| Crystal | Space group | System | Theory | Remark | Result |
|---|---|---|---|---|---|
| MgPd6O8 | Fm-3m | - | r²SCAN | the magnetic order is undecided | maximum on-site magnetic moment 0.13 μ_B; volume magnetization μ0M 0.07 T; absolute spin polarisation at the Fermi level 54 %; lowest energy among non-FM spin configurations, referenced to FM 2 meV per magnetic atom |
| ZnSeCl | #164 | - | r²SCAN+rVV10 | - | average volume per atom 26 Å^3/atom |
| BaMgBeAl2N4 | #84 | - | r²SCAN | - | calculated minimum direct band gap 2.79 eV |
| K4Ba(CN2)2S(103) surface | #139 | - | r²SCAN | perhaps lowered by a distortion | surface energy per unit area 0.4 J m-2 |
| V2W2O11 | #2 | - | DD-r²SCANH with spin-orbit coupling | - | calculated VBM–CBM gap 2.8 eV |
| LuSc3O6 | Ia-3 | - | HSE | - | magnetic moment 0.0 μB/atom |
| NaTiSi2O6 | #15 | - | r²SCAN | - | modulus of elasticity in shear 62 GPa; Young's modulus 156 GPa |
| LiFePO4 | Pnma | (101) surface | r²SCAN | - | surface energy per unit area 0.7 J m-2 |
| ThNiCu2(11-20) surface | #166 | spin-restricted | r²SCAN | - | surface energy per unit area 1.5 J m-2 |
| CoNi3Pt2 | #6 | - | r²SCAN | - | mass density 13.86 g/cc; E_hull (compound itself excluded from the hull) 38 meV/atom; crystal binding energy relative to isolated atoms 5.08 eV/atom; N(EF) 0.78 per eV per atom |
| AgPbCu15Zn7Sn8S32 | P1 | - | r²SCANh | - | mass density 4.72 g/cc |
| MgV2F12 | #4 | - | r²SCAN+U+rVV10 | - | energy barrier for interlayer sliding 1.00 meV Å⁻²; sliding barrier ΔE_slide (larger value if there are two inequivalent gaps) 1.00 meV Å⁻² |
| Ga17As15(211) surface | #217 | - | r²SCAN+rVV10 | - | surface energy per unit area 1.0 J m-2 |
| Sb4As2Se3 | #12 | - | HSE | - | calculated VBM–CBM gap 0.1 eV |
| KCuIr2O6 | #162 | - | r²SCAN | - | calculated VBM–CBM gap 0.0 eV |
| ZrSb2 (zirconium diantimonide) | #129 | - | r²SCAN | - | ΔHf -0.6 eV/atom |